Computed values

AsSbSTe2 (R3m) (at 1 GPa) was studied in r2SCAN+rVV10, where its calculated bandgap equals 0.52 eV.
Within DFT-PBEsol, Li2MgPb (P6_3/mmc) (remark: without LO-TO splitting) is found to have an ω_max(Γ) of 352 cm-1.
Within DFT-PBEsol, ScInN2 (Pm) is found to have an electron effective mass of 0.36 m_0.
Within DFT-PBEsol, HfZrN2 (P4mm) (biaxial ε∥ = -1%, (001) plane) is found to have an atomic volume of 11.4 Å³/atom.